DFT results

r²SCAN gives AuSn8W7O32 (P1, no. 1) (remark: the magnetic order is undecided) a net magnetic moment μ of 0.02 Bohr magnetons per atom.